Calculated properties

| formula | space group | system | theory | remark | surface energy per unit area [J m⁻²] |
|---|---|---|---|---|---|
| CZnZr2 | Cmcm, orthorhombic | (001) face, 9.1 Å film | BEEF-vdW | doubtful: it includes the strain energy of another functional's geometry | 1.6 |
| MgRuCoSi | F-43m | (110) surface, 10.3 Å film | PBEsol | - | 1.9 |
| Cs2CdAsH | P21/m | (100) surface, 21.7 Å film | PBEsol | - | 0.1 |
| Mn3Ge | P63/mmc | (0001) surface, 4.1 Å film | r²SCAN | doubtful: it includes the strain energy of another functional's geometry | 1.8 |